Computed values

Q: What does r2SCAN meta-GGA give for the (103) surface of Ba2Mn2OSe2F2 [I4/mmm] (ending in half a plane of MnO over Se, from the bulk band edges)?
A: The conduction band minimum below the vacuum level is 2.30 eV.

Task: estimate the HSE06 hybrid DFT result for tetragonal potassium mercury oxide K2HgO2 (001) [I4/mmm, no. 139] (top layer K, then O, from the bulk band edges).
Answer: conduction band minimum below the vacuum level 0.57 eV

Q: What does HSE06 hybrid DFT give for orthorhombic dysprosium zirconium sulfide Dy2ZrS5 (110) [Pnma, no. 62] (top layer S, then 2 S, from the bulk band edges) (remark: 4f levels left out)?
A: The conduction band minimum below the vacuum level is 4.14 eV.

Q: What does r2SCAN meta-GGA give for rhombohedral Sr2YSbO6 (10-14) [R-3, no. 148] (top layer O, then O and Sr2YSbO2, from the bulk band edges)?
A: The conduction band minimum below the vacuum level is 1.76 eV.

Task: estimate the HSE06 hybrid DFT result for rhombohedral barium nickel oxide BaNi4O8 (0001) [R-3m, no. 166] (top layer half a layer of Ba, then 4 O, from the bulk band edges).
Answer: conduction band minimum below the vacuum level 1.49 eV

Q: What does r2SCAN meta-GGA give for tetragonal cesium silver fluoride CsAgF3 (101) [I4/mcm, no. 140] (top layer half a layer of CsF, then F, from the bulk band edges)?
A: The conduction band minimum below the vacuum level is 5.66 eV.

Q: What does HSE06 hybrid DFT give for the (110) surface of C4H7InO5 [Cmcm] (ending in H over 2 H, C, CH, HO2 and C, from the bulk band edges)?
A: The conduction band minimum below the vacuum level is 0.90 eV.

Q: What does HSE06 hybrid DFT give for monoclinic YAsP4 (010) [P2_1/m, no. 11] (top layer P, then P and P, from the bulk band edges)?
A: The conduction band minimum below the vacuum level is 5.12 eV.